compound; space group; system; method; result
YNbO4; P2/c; -1.2% uniaxial strain along [100]; HSE06; lowest optical phonon frequency at Γ (imaginary shown as negative) 134.2 1/cm
LaN₂; C2/c; -; PBEsol; "lowest optical phonon frequency at Γ (imaginary shown as negative) 107.2 1/cm; total EPC strength λ 0.412; electron mean free path λ (300 K) 5.838 nm"
dimolybdenum trioxide; R3̄c; -; PBEsol; lowest optical phonon frequency at Γ (imaginary shown as negative) 242.6 1/cm
Hf₅C; R3̄m; -; rVV10; lowest optical phonon frequency at Γ (imaginary shown as negative) 38.69 1/cm
Sr₃La₂O₆; I4/mmm; -; SevenNet-0 (machine-learned potential); lowest optical phonon frequency at Γ (imaginary shown as negative) -147.9 1/cm
chalcopyrite zinc germanium dinitride; -; -; PET-OMat-S (machine-learned potential); lowest optical phonon frequency at Γ (imaginary shown as negative) 162.1 1/cm
NbPt; Pmma; uniaxial strain ε = +1.6% along [001]; optB86b-vdW; lowest optical phonon frequency at Γ (imaginary shown as negative) 90.12 1/cm
Sn₃SeS₅; R3; uniaxial strain ε = -1.5% along [112̄0]; r2SCAN+D3(BJ); lowest optical phonon frequency at Γ (imaginary shown as negative) 73.19 1/cm
rubidium hexafluorotantalate(V); Fm3̄m; under uniaxial strain of +2% in the [001] direction, other dimensions fixed; PBEsol; "lowest optical phonon frequency at Γ (imaginary shown as negative) 20.96 1/cm; ⟨ε∞⟩ 1.694; long-wavelength refractive index n∞ averaged over polarisation directions 1.301; birefringence (ne − no) -0.003"
ScMoV₄; F4̄3m; -; r2SCAN; lowest optical phonon frequency at Γ (imaginary shown as negative) 85.54 1/cm
Ag2Zn; Fmmm; -; HSE06; lowest optical phonon frequency at Γ (imaginary shown as negative) 92.72 1/cm
Hf₂MnPd; Fm3̄m; -; HISS; lowest optical phonon frequency at Γ (imaginary shown as negative) 147.3 1/cm
SrPdCuGe2; I-4m2; -; LDA; lowest optical phonon frequency at Γ (imaginary shown as negative) 43.52 1/cm
Mg₂SeTe; P4/mmm; -; r2SCAN; lowest optical phonon frequency at Γ (imaginary shown as negative) 36.48 1/cm
γ-InSe; R3m; +3% shear strain between [1-100] and [0001]; PET-OMAD-S+D3(BJ) (machine-learned potential); lowest optical phonon frequency at Γ (imaginary shown as negative) 42.87 1/cm
Hf₂Ti₂O; P4/mmm; -; PBEsol; lowest optical phonon frequency at Γ (imaginary shown as negative) 126.8 1/cm